According to transition-state theory on r²SCAN+rVV10, the reaction O-SiHCl2* + H2O2 → O-SiCl2(OH)* + H2O (oxidant's insertion; following O-H* + SiHCl3 → O-SiHCl2* + HCl; the grafted Si is bonded to one O of the surface) on SiO$_{2}$(101) (α-cristobalite, 4.9 single silanols/nm²) (1.63 nm² cell) (remark: not checked against measurements; a lower path may exist) has a base-10 log of the elementary-step rate constant, in s⁻¹, from the adsorbed initial state at 300 °C of 5.5 and a base-10 log of the elementary-step rate constant, in s⁻¹, from the adsorbed initial state at 400 °C of 6.5.

According to DFT-r2SCAN, a Ga atom (bonded to 4 O; 3.10 Å from the defect) at an O vacancy holding one H (charge -1; as H on metal; the missing O was bonded to 1 In, 1 Ga and 1 Zn; nearest metals Zn at 1.7 Å, In at 1.9 Å, Ga at 2.3 Å, Ga at 2.6 Å and Ga at 3.1 Å) in amorphous InGaZnO4 (remark: not checked against measurements; a learned potential made the glass; it may ionize in a larger cell; metals trap two of the electrons, and in HSE06 such forms are almost never as stable as charge +1; without the cell's charged background, about 0.2 eV higher per unit of positive charge; with the core hole its sign may differ) has an initial-state ΔBE(Ga 1s) vs. the Ga mean in the defect-free film of -0.23 eV and a Ga 1s BE shift (initial state only, same atom, defective minus pristine) of -0.17 eV.

At the detailed balance with unit sticking on optB88-vdW//rev-vdW-DF2 level, AlH2(N(CH3)2) adsorbed on Al/Ru-terminated RuAl(110) (remark: the same calculation in rev-vdW-DF2 missed its lab check on binding energies) shows a log10 k$_{des}$(200 °C) in s⁻¹ of -22.0, a log10 k$_{des}$(300 °C) in s⁻¹ of -15.3 and a log10 k$_{des}$(400 °C) in s⁻¹ of -10.7.

At the PBEsol with a finer k-mesh on r²SCAN+rVV10 geometries level, a shorted metal-ferroelectric-metal structure of Pca2_1 Hf$_{0.5}$Zr$_{0.5}$O$_{2}$(001) with N-terminated TiN(111) as top and bottom electrodes (8 cation planes thick, ordered alloy, rock-salt TiN strained to fit the film, abrupt single-domain model, polarization counted from cubic fluorite, with 1/2 O removed for each outermost cation at its top interface, polarized away from the top interface) (remark: not checked against measurements; an electrode reconstructed in the reference capacitor; includes any change in the interface's reconstruction) shows a formation energy of the O-deficient interface from the stoichiometric one, referenced to O$_{2}$ at 0 K without correction of 1.58 eV per O removed.

At the ωB97X-D3(BJ) level, the pre-reactive complex for gas-phase ligand exchange between GeCl$_{2}$(CH$_{3}$)$_{2}$ and Al(CH$_{3}$)$_{3}$ to form GeCl(CH$_{3}$)$_{3}$ and Al(CH$_{3}$)$_{2}$Cl (singlet) shows a S − S(separated reactants) at 298 K and 1 bar of -156.8 J/(mol K) and a net Hirshfeld charge on the first reactant moiety of 0.25 e.

According to r²SCAN+rVV10, ZrCp(NMe2)3 adsorbed on hydroxylated monoclinic HfO2(001), with 7.6 bridging OH per nm² (coverage 0.95 per nm², reacted: ZrC11H24N3 (with H from the surface, on Hf and O), 3 Zr-C bonds opened) (remark: not checked against measurements; other products may be lower) has a reactive adsorption energy from the gas (negative if exothermic) of -2.04 eV.

At the rev-vdW-DF2 level, H–N bond cleavage in adsorbed NH on Rh(100), leaving H* and N* shows a stretched N-H bond length in the TS geometry (bond breaking) of 1.49 Å, a TS imaginary mode frequency with a frozen slab (absolute value) of 1168 cm-1, a q$_{ads}$(TS), net Bader charge of -0.65 e and a ZPVE correction to the forward barrier height of -0.18 eV.

At the DFT-r2SCAN level, Sn$_{\mathrm{Si}}$–N$_{\mathrm{i}}$ in Si-I (net spin 0 μB at charge +1 and 1 μB at charge 0) shows an offset ΔQ of the potential energy curve minima for charge states +1 and 0 of 1.41 amu^½ Å and a ΔR$_{max}$ between charge states +1 and 0 of 0.07 Å.

According to ωB97M-V//ωB97X-D3(BJ), gaseous W(CO)5(PMe3) (name: pentacarbonyl(trimethylphosphine)tungsten) has a W 5d character of the orbital vacated on vertical ionization of 63 %, an O 2p character of the orbital vacated on vertical ionization of 18 %, a C 2p character of the orbital vacated on vertical ionization of 15 % and a hole-orbital RMS radius (vertical ionisation) of 2.0 Å.

At the DFT-HSE06 level, an O vacancy with added N near the interface of amorphous HfO2 on amorphous Al2O3 (0.1 Å into the amorphous Al2O3 from interface 1) (remark: one site in one model) shows a net magnetic moment (spin only) in charge state -1 of 0.00 μB, a shortest bond length of the N atom, to Al, charge state -1 of 1.812 Å and an IAO partial charge on N (charge state -1) of -1.02 e.

At the DFT-r2SCAN level, Mg on B's site next to a vacancy of N in BN (F-43m) (in its lowest form at each charge) (remark: not checked against measurements) shows a charge-state transition level (0/-) referenced to the VBM of 3.95 eV, a ∂(ε(0/-1) − E$_{VBM}$)/∂P of 2 meV/GPa and a rate of change with pressure of E$_{C}$ − E$_{T}$ for the (0/-1) level of 1 meV/GPa.

According to ωB97M-V//r²SCAN+rVV10, Ta(NMe2)5 adsorbed on bare In0.5Ga0.5As(110) (coverage 0.51 per nm², intact) (remark: the same calculation in r2SCAN+rVV10 missed its lab check; the alloy is an ordered stand-in) has an adsorption energy E$_{ads}$ (negative = exothermic) of -1.56 eV.

At the rev-vdW-DF2 level, the reaction Ti(N(CH3)2)4* → Ti(CH3NCH2)(N(CH3)2)3* + H* on Si-terminated C54-TiSi2(111) precovered with 5.5 I per nm² (1.82 nm² cell) (remark: this method missed its lab check on clean surfaces' barriers; the barrier may be too high, as the path starts above the reactants' lowest state; it binds differently on the clean surface) shows a TS energy shift, covered minus clean surface, gas-referenced of 0.66 eV.

At the DFT-PBEsol level, Pd diffusion in bulk hcp Ru (remark: the same calculation in r2SCAN missed its lab check) shows a migration barrier of the Pd_Ru–V_Ru complex of 2.46 eV.

According to RPBE on r²SCAN geometries, Os diffusing by the vacancy mechanism in ScAl (Pm$\bar{3}$m, no. 221) (starting from Os on Sc's site and a vacancy of Sc, whose lowest pair has Os moved to Al's site) (remark: not checked against measurements; activation energies built on it missed their lab check) has a 3D migration barrier of 1.59 eV and an E$_{saddle}$,max (solute hops) − E$_{min}$ (solute–vacancy pair) of 1.59 eV.

According to PBEsol on HSE06 geometries, Sb$_{\mathrm{C}}$ in cubic diamond (C) (charge 0, spin 1/2, about C3v symmetry, nucleus: Sb with 7 C at 1.87 to 2.58 Å, part of the defect and with the most spin) (remark: the cell is far too small for this state; the isotropic part lacks core polarization; in a test radical the isotropic part was over 25% off the all-electron value) has an isotropic part of the ¹²¹Sb hyperfine tensor of 40.7 MHz and a b(¹²¹Sb) (hyperfine convention A∥ = a + 2b) of 46.1 MHz.